First-principles data

compound & symmetry & method & me* [m_0] \\
\hline
Cu3POSe3 & Cm & r2SCAN meta-GGA & 0.26 \\
EuAgMo2O8 & I-4 & r2SCAN meta-GGA & 30.00 \\